DFT results

formula & system & theory & remark & minimum segregation energy over all sites, relative to a substitutional site in bulk NiSi (negative if bound) [eV] \\
\hline
Cu substitution for Ni at the (110) TB in MnP-type NiSi & one solute atom per 0.68 nm² & r2SCAN & not checked against measurements & -0.27 \\